DFT results

## (101̄0) 180° domain wall decorated with a nitrogen vacancy in wurtzite AlN, zigzag IDB* wall, defect charge q = +1, A_wall = 93 Å² per defect, flat-wall switching path
HSE06 on r2SCAN+rVV10 geometries results
remark: not checked against measurements; uncorrected for its images' field, which can attract the wall
energy barrier for the DW to step through the point defect, easy direction of motion: 2.657 eV
Eb (wall step through the defect, harder direction): 2.909 eV
overall energy barrier for the domain wall to pass the defect, easier direction: 3.296 eV
overall activation energy for the domain wall to cross the defect, harder direction: 3.305 eV

## α-cristobalite SiO2(101) with 4.9 single silanols per nm², band of the antisymmetric Si-H stretch of SiH3 bonded to O (one mode per cell) at the reacting site after the step Hf-O-H* + SiH3(NiPr2) → Hf-O-SiH3* + HNiPr2 (earlier: HfCl4 binds at O-H and loses Cl as HCl, then H2O replaces the grafted group's Cl with OH, releasing HCl (three times)), 1.6 nm² cell
r2SCAN+rVV10 results
remark: not checked against measurements; the product may have lower forms
out-of-plane IR intensity per cell: 11 km/mol

## hydroxylated monoclinic ZrO2(001), with 7.5 bridging OH per nm², reaction O-H* + Hf(NEtMe)4 → O-Hf(NEtMe)3* + HNEtMe (first ligand exchange), 1.07 nm² cell
r2SCAN+rVV10 results
calculated E_gap (thin slab, incl. surface states, before reaction): 4.39 eV
calculated HOMO–LUMO gap of the thin slab after reaction (including surface states, any gaseous by-product removed): 2.94 eV

## Kr + Xe system (two neutral atoms in free space), lowest state found, impact parameter b = 0, vs. Ecm
scalar-relativistic ωB97M-V results
remark: the same calculation in r2SCAN missed its lab check on noble gases' repulsion below 80 eV
r_min at 1000 eV: 0.697 Å
r_min at 3000 eV: 0.4876 Å

## HI on I/Mo(110) at an I precoverage of 6.2 atoms/nm², 1.12 nm² surface supercell
rev-vdW-DF2 results
net Bader charge of the adsorbate: -0.12 e
adsorption-induced work function shift Δφ: -0.13 eV
highest harmonic wavenumber of the adsorbate: 1319 cm-1

## Fe + Cu system (two neutral atoms in free space), ΔE = E_pair − ΣE_atom, lowest electronic state identified
scalar-relativistic MP2 results
remark: not checked against measurements
interaction energy at a separation of 0.25 Å: 8053.8 eV
interaction energy at a separation of 0.3 Å: 5209.9 eV
interaction energy at a separation of 0.35 Å: 3559.7 eV
interaction energy at a separation of 0.4 Å: 2485.8 eV
interaction energy at a separation of 0.45 Å: 1701.9 eV
interaction energy at a separation of 0.5 Å: 1187.8 eV

## a-InZnO (In:Zn = 1:1), 13 O atoms (those within 4 Å of the defect) at an O vacancy holding two H (charge 0; as two H on metals; the missing O was bonded to 3 In and 1 Zn; nearest metals Zn at 1.9 Å, In at 2.1 Å, In at 2.2 Å, In at 2.7 Å and Zn at 3.2 Å)
DFT (r2SCAN) results
remark: not checked against measurements; a learned potential made the glass
mean initial-state ΔEB(O 1s) relative to the same atoms with no defect: -0.01 eV

## clean (0001) facet of Ru, reaction [C6H6N]* + Ru(PhEt)(Et-chd) → [C6H6N]Ru(PhEt)* + Et-chd (Ru(PhEt)(Et-chd) = (1-ethyl-1,4-cyclohexadiene)(ethylbenzene)ruthenium) at a full inhibitor layer of aniline (bound by aniline → C6H6N* + ½ H2; 1.9 per nm²), less one molecule per cell,, surface cell area 1.57 nm², p = 10 Pa
transition-state theory on rev-vdW-DF2//r2SCAN+rVV10 results
remark: not checked against measurements; from a constrained structure, not a true saddle; with estimated vibrations
log k (base 10, k in s⁻¹) for the surface reaction from the adsorbed state at 250 °C: -18.7

## gas-phase dissociation SeCl(OiPr) → SeCl + OiPr
ωB97M-V//ωB97X-D3(BJ) results
remark: not checked against measurements
0 K bond dissociation energy: 2.36 eV

## Si(100)-(2×1), with one Cl on each dimer atom, etch step (*Ge)2SiCl2 + HCl(g) → (*Ge)SiCl3 + *GeH (HCl breaking the Si-Ge back bond; once the site has reacted with 1 Cl2; Ge in place of two of the site's Si neighbours), 1.18 nm² cell
r2SCAN+rVV10 results
remark: not checked against measurements; includes the strain of a crowded layer
reactant adsorption energy before reaction (negative means binding): -0.18 eV
reaction energy referenced to the separated reactants: -0.08 eV
reaction energy ΔE = E(product) − E(separated reactants), most favorable site found: -1.03 eV

## TaF₅ on the bare (010) surface of orthorhombic NiSi (Pnma, b the shortest lattice parameter), molecular adsorption, coverage 0.89 nm⁻²
rev-vdW-DF2 results
remark: not checked against measurements; partly dissociated, with a bond stretched by over 18%; the thin slab distorts; counts from the monomer, though the vapour can be largely dimers; at best metastable, as a reacted form is lower in r2SCAN+rVV10
adsorption energy (negative if bound): -1.14 eV

## theta-Ni2Si (P63/mmc), r2SCAN structure
HSE06 + Boltzmann transport with a constant mean free path results
remark: the same calculation in r2SCAN missed its lab check; the lattice has imaginary phonons at 295 K in one or more functionals
1/(e·abs(mean RH)) at 295 K: 7.19 ×10²² cm⁻³
Hall mobility per nanometre of carrier mean free path (T = 295 K): 1.07 cm²/Vs

## aqueous cleavage of the Si-O bond of Si(CH3)3-OSi(OH)3 (a cluster model of a silylated oxide or low-k film) by HF with acetic acid, associative mechanism, 3 additional explicit waters, preformed etchant complex at 1 mol/L
LC-ωPBE-D3(BJ)/SMD//B3LYP-D4 results
remark: this method missed its lab check
ΔG‡ at 25 °C (maximum rise in G from the reactants or any prior minimum): 94.2 kJ mol⁻¹
log10 of the pseudo-first-order Eyring rate constant per bond in s⁻¹ at 25 °C and 1 mol/L preassociated etchant: -3.7

## the aqueous equilibrium [In(H2O)6]³⁺ + C2H3O3⁻ ⇌ [In(C2H3O3)(H2O)4]²⁺ + 2 H2O, ligand, in any protonation state: glycolate
ωB97M-V/SMD//B3LYP-D4 with 12 explicit outer waters plus a DLPNO-CCSD(T) correction found without them results
remark: the same calculation in ωB97M-V/SMD missed its lab check; the method's mean absolute error on like measurements is 2.3 log units
log K for binding at 25 °C: 6.0

## uncovered (0001) face of cobalt, F atom (in F5Mo; bonded to Mo, and to Co of the surface; F-Mo 1.94 Å, F-surface Co 2.10 Å; one of 2 alike) of reacted MoF6 (split into F5Mo (on Co) and F (on Co)), θ = 1.19 nm⁻²
PBEsol ΔSCF on r2SCAN+rVV10 geometries results
remark: not checked against measurements; other products may be lower
F 1s XPS chemical shift referenced to F bonded to Mo in the free MoF₆ molecule after addition of the adsorbate-free surface's work function: -3.75 eV

## NaCl-type MgO–BeO superlattice with (001) orientation, 2 and 1 cation planes in turn, stress-free, space group Cc, pseudocubic axes a ≤ b
DFT (PBEsol) results
remark: the same calculation in PBEsol on the r2SCAN+rVV10 structure missed its lab check; the rock-salt cell is probably only metastable; functionals give different forms of the rock-salt cell; functionals give different space groups
a-axis high-frequency permittivity ε∞: 3.14
bb component of the electronic dielectric tensor: 3.16
optical permittivity ε∞ along c: 3.26